* rock-salt scandium bismuthide(100) slab: r²SCAN+rVV10 E_surf 0.68 J/m²